Simulation summary

1. one Y atom on free-standing pristine monolayer 1H-WS2, at the transition state for passing through: r2SCAN+rVV10 distance from the sheet's mid-plane 0.00 Å, Bader charge of Y 1.52 e, Hirshfeld moment of Y 0.14 μB, net spin moment 1 μB, shortest Y-W distance 2.46 Å, shortest Y-S distance 2.47 Å
2. hydrogenated amorphous silicon, with 10% H (modelled as H12Si108), one H2 molecule, at one cell's bottleneck, centred 2.23 Å from the nearest atom of the undisturbed glass, closest contact H to Si 2.25 Å: r2SCAN+rVV10 (remark: a learned potential made the glass; for the intact gas, which may also react with the glass; the gas only turns or shifts at the saddle; the barrier is only a lower bound for its path) length of the hop over the barrier 0.0 Å, largest net move of an atom of the glass in the hop over the barrier 0.0 Å, barrier of that single hop from its shallower side (at coarser settings) 0.49 eV, barrier of that single hop from its deeper side (at coarser settings) 0.49 eV
3. non-crystalline InGaZnO4 formed by cooling at 3 kelvin per picosecond, O atom (bonded to 1 In and 2 Ga; 2.88 Å from the defect) at an O vacancy holding one H (charge -1; as H on metal; the missing O was bonded to 2 In and 1 Ga; nearest metals Ga at 1.7 Å, In at 1.8 Å, In at 2.2 Å, Ga at 3.3 Å and Zn at 3.5 Å): LAK on r2SCAN geometries (remark: such values missed their lab check; a learned potential made the glass; it may ionize in a larger cell; metals trap two of the electrons, and in HSE06 such forms are almost never as stable as charge +1) quadrupole coupling C_Q of ¹⁷O 4.19 MHz
4. MoCl4 + SiHCl3 → Mo(SiCl3)Cl3 + HCl (silylation, gas phase): CCSD(T)//ωB97X-D3(BJ) (remark: not checked against measurements) reaction enthalpy at 298 K 66.2 kJ/mol
5. interstitial F in amorphous In-Ga-Zn oxide (In:Ga:Zn = 1:2:1), at a site where it rests at charge -1 as a fluoride ion, with F bonded to Ga at 1.81 Å, Fermi level at the conduction band minimum, against ½F2: DD-PBE0 (remark: a learned potential made the glass; not checked against measurements; one site in one model) formation energy (charge -1) -3.83 eV
6. clean (0001) surface of cobalt, F atom (in F5Mo; bonded to Mo, and to Co of the surface; F-Mo 1.94 Å, F-surface Co 2.10 Å; one of 2 alike) of reacted MoF6 (split into F5Mo (on Co) and F (on Co)), at a coverage of 1.19/nm²: RPBE ΔSCF on r2SCAN+rVV10 geometries (remark: its lab check passed, but had no case like this; other products may be lower) core-level F 1s binding energy (from the Fermi level, calibrated to one measured line) 684.10 eV
7. an isolated pair of neutral Y and La atoms, lowest electronic state found, spin-unrestricted: scalar-relativistic r2SCAN expectation value of S² (1.4 Å apart) 6.01, expectation value of S² (1.5 Å apart) 6.01, expectation value of S² (1.6 Å apart) 6.01, expectation value of S² (1.8 Å apart) 6.01, expectation value of S² (2 Å apart) 0.00, expectation value of S² (2.2 Å apart) 0.00
8. bare W(110), reaction [C5H4N]* + MoO2Cl2 → Cl* + [C5H4N]MoO2Cl* at a full inhibitor layer of pyridine (bound by pyridine → C5H4N* + ½ H2; 4.7 per nm²), less one molecule per cell,, 1.48 nm² cell: r2SCAN+rVV10 (remark: not checked against measurements; from a constrained structure, not a true saddle) transition-state energy (relative to the separated reactants) -2.74 eV, activation barrier (from the adsorbed state) 0.08 eV